We ran r²SCAN on a regular Hf atom (as a self-trapping site) near the interface of HfO2/SiO2 on Si(001) (2.8 Å into the amorphous HfO2 from interface 3, the second interface of SiO2 with HfO2, at a site bonded to 5 O, Fermi level at the VBM of Si) (remark: one site in one model; not checked against measurements) and found that its formation energy from the neutral site as built (charge 0) is 0.00 eV.

When a regular Si atom (as a self-trapping site) near the interface of SiO2 on the polar faces of 4H-SiC (model 3) (2.6 Å into the amorphous SiO2 from interface 1, the Si face, (0001), of 4H-SiC against SiO2, at a site bonded to 4 O, Fermi level at the VBM of 4H-SiC) is calculated with HISS (remark: one site in one model; not checked against measurements), the formation energy from the neutral site as built (charge 0) is 0.00 eV and the formation energy from the neutral site as built (charge -1) is 5.35 eV.